Simulation summary

near-interface N_O in an a-Al2O3/a-InGa3Zn2O8 stack, 6.3 Å from interface 1 in a-InGa3Zn2O8, coordinated by 1 Ga, 2 In and 1 Zn; HSE06 (remark: one site in one model; not converged with the cell's size; this method missed its lab check); disproportionation energy U_eff for 2 D^q → D^(q+1) + D^(q−1), q = 0: -0.36 eV